Calculations on an ordered alloy with B substituting for 1 of 16 Ge atoms in germanium (Ge) [Fd-3m] (neutral Ge15B supercell, space group F-43m, (111)[11-2] shear, all other stress components relaxed) with DFT (r2SCAN) (remark: not checked against measurements; earlier instabilities weren't tested) yield an ideal shear strength (first maximum of the true stress) of 6.88 GPa, an engineering shear strain γ at the ideal shear strength of 26 % and a solute-induced relative change in the ideal shear strength (ISS) of the host of 11.1 %. With DFT-PBEsol, we obtain for boron monoarsenide (BAs) [F-43m] (shear plane (110), shear direction [1-10], remaining stresses zero) (remark: the same calculation in r2SCAN missed its lab check; another distortion may set in much earlier) an ideal shear strength (first maximum of the true stress) of 21.9 GPa. Calculations on cobalt metal (Co) [Fm-3m] (shear plane (111), shear direction [-1-12], remaining stresses zero) with RPBE (remark: the same calculation in PBEsol missed its lab check; the functionals may not fail in the same way; in PBEsol an instability sets in before the peak) yield an ideal shear strength (first maximum of the true stress) of 15.2 GPa. Calculations on an ordered alloy with B substituting for 1 of 8 In atoms in indium monophosphide (InP) [F-43m] (neutral In7BP8 supercell, space group F-43m, (111)[11-2] shear, all other stress components relaxed) with HSE06 on r²SCAN geometries (remark: not checked against measurements; earlier instabilities weren't tested) yield an estimated ideal shear strength (ISS) at the peak strain from r2SCAN of 4.72 GPa.